Calculated properties

Within LDA against the same mixture, TaNb2O3 (P4/mmm) (compare: mixture) is found to have a formation energy with respect to competing phases (LDA) of -10 meV atom⁻¹.
Within LDA against the same mixture, PaSi3 (Pm-3m) (compare: mixture) is found to have a formation energy with respect to competing phases (LDA) of -68 meV atom⁻¹.
SrPd9As2P3 (P63/mmc) (compare: mixture) was studied in LDA against the same mixture, where its formation energy with respect to competing phases (LDA) equals 32 meV atom⁻¹.
Li3N3Br2 (C2/m) (compare: mixture) was studied in LDA against the same mixture, where its formation energy with respect to competing phases (LDA) equals -5 meV atom⁻¹.
Within LDA against the same mixture, fluorite-type Al2Cu (compare: mixture) is found to have a formation energy with respect to competing phases (LDA) of -57 meV atom⁻¹.
Within LDA against the same mixture, AlMg3N3 (R3m) (compare: mixture) is found to have a formation energy with respect to competing phases (LDA) of 69 meV atom⁻¹.
Ni2FeP2 (P-4m2) (compare: mixture) was studied in LDA against the same mixture, where its formation energy with respect to competing phases (LDA) equals 98 meV atom⁻¹.
Within LDA against the same mixture, GaMo8Hf (R-3m) (compare: mixture) is found to have a formation energy with respect to competing phases (LDA) of 63 meV atom⁻¹.
CaMoTeO6 (P-421m) (compare: mixture) was studied in LDA against the same mixture, where its formation energy with respect to competing phases (LDA) equals 55 meV atom⁻¹.
Within LDA against the same mixture, Ga2GeO5 (C2/m) (compare: mixture) is found to have a formation energy with respect to competing phases (LDA) of 36 meV atom⁻¹.
Within LDA against the same mixture, Tc2AlSi2 (I4/mmm) (compare: mixture) is found to have a formation energy with respect to competing phases (LDA) of 1 meV atom⁻¹.
Within LDA against the same mixture, Pd3NaH (Pm-3m) (compare: mixture) is found to have a formation energy with respect to competing phases (LDA) of 38 meV atom⁻¹.
Within LDA against the same mixture, ZnLi2Ge3 (Pna2_1) (compare: mixture) is found to have a formation energy with respect to competing phases (LDA) of 11 meV atom⁻¹.
TaNBr (Pmmn) (compare: mixture) was studied in LDA against the same mixture, where its formation energy with respect to competing phases (LDA) equals 34 meV atom⁻¹.
Within LDA against the same mixture, AlLi8N (P3m1) (compare: mixture) is found to have a formation energy with respect to competing phases (LDA) of 39 meV atom⁻¹.
Within LDA against the same mixture, Al6Cu5Ni (P-3m1) (compare: mixture) is found to have a formation energy with respect to competing phases (LDA) of 61 meV atom⁻¹.